crystal, symmetry, system, functional, result
MgY2HfO6, R-3, on the lattice of MgLa2HfO6, HSE06 hybrid DFT, computed band gap 5.75 eV
ScTiB4, P6/mmm, "m/n superlattice, m = 1, n = 1", HSE06 hybrid DFT, computed band gap 0.00 eV
HfTaN, Pmn21, -, r2SCAN meta-GGA, density 14.61 g/cm³; mean distance to the nearest neighbour 2.181 Å; lattice constant a 3.072 Å; lattice constant b 5.569 Å; lattice constant c 4.963 Å; mean distance from the Ta site to its 3 nearest neighbours 2.182 Å
Na3CdF6, R3, -, r2SCAN meta-GGA, computed band gap 0.00 eV